[DFT (PBEsol)] AgAlPt3O8 in R3m, -1% biaxial strain in the (0001) plane: elastic strain energy = 2.364 meV/atom, direction-averaged in-plane stress σ_ip (positive for tension) = -3.007 GPa
[DFT (PBE)] MoVSi4 in P2, No. 3: unit-cell edge length a = 4.607 Å, lattice constant b = 12.88 Å, c = 4.613 Å, lattice parameter β (conventional cell) = 119.9 deg
[DFT-LDA] GeBiSbTe4 in R-3m, No. 166, at a pressure of 8 GPa: atomic volume = 26.8 Å3/atom
[MACE-MPA-0 (machine-learned potential)] AlCuPBr, two-dimensional crystal, +0.5% equibiaxial in-plane strain: elastic strain energy = 0.177 meV/atom, average in-plane stress (tensile positive) = 0.171 N/m
[r2SCAN+rVV10] Ni3W2Si in P63/mmc, No. 194, uniaxial strain ∥ [0001]: -0.5%: near-Fermi-level density of states (DOS, window half-width ≈ 0.4 eV) = 0.849 states/eV per atom, elastic strain energy = 0.427 meV/atom, uniaxial stress σ (positive in tension) = -2.386 GPa
[DFT (PBEsol)] ordered Cd0.5Hg0.5S in P3m1, No. 156: lowest optical phonon frequency at Γ (imaginary shown as negative) = 32.74 cm-1
[DFT (PBE)] In2Cu3Li in P63/mmc, No. 194: near-Fermi-level density of states (DOS, window half-width ≈ 0.4 eV) = 0.371 states/eV per atom, E − E(P-3m1 ordering) = -7.530 meV/atom
[MACE-MPA-0 (machine-learned potential)] half-Heusler titanium cobalt antimonide, at a pressure of 6 GPa: lowest optical phonon frequency at Γ (imaginary shown as negative) = 215.3 cm-1